Calculated properties

| formula | space group | case | theory | remark | work function Φ [eV] | experimental value |
|---|---|---|---|---|---|---|
| ordered Ta₀.₅Nb₀.₅P(010) | Pmm2 | 14.9 Å film | PBEsol | - | 4.66 | - |
| mercury telluride (HgTe) | I4̄m2 | (100) surface, 8.8 Å film | PBEsol | - | 4.74 | HgTe (F-43m): work function = 5.9 eV |
| TaHfSSe₃ | Cm | two-dimensional crystal, 2 layers | r2SCAN+D3(BJ) | doubtful | 5.03 | - |
| ordered AlAs₀.₅Sb₀.₅(010) | Cm | 7.9 Å film | PBEsol | - | 4.48 | - |
| Cu₂AgNi(010) | P2₁/m | 7.9 Å film | PBE | - | 4.03 | - |
| W₃V(010) | Cmmm | 4.4 Å film | PBEsol | - | 4.73 | - |
| Pt2GeSi | Pmn21 | (100) surface, 5.4 Å film | WC | - | 4.84 | - |
| NiTiSi₂ | - | slab model of the (100) surface, about 8 Å thick (on the ordered crystal's own axes), with Nb for the outermost Ti | PBE | - | 4.36 | - |
| MoTiSi₂(010) | P2₁/m | 6.0 Å film | PBEsol | - | 4.44 | - |
| ordered Hf₀.₅Ti₀.₅Si₂(001) | C2/m | 14.5 Å film | PBE | - | 4.24 | - |
| CoTiSi(101̄0) | P6̄2m | 15.5 Å film | LDA | - | 4.01 | - |
| hexagonal close-packed nickel(101̄0) | - | 6.4 Å film | vdW-DF-cx | - | 4.85 | Ni (Fm-3m): work function = 5.15 eV (clean metal electrode) |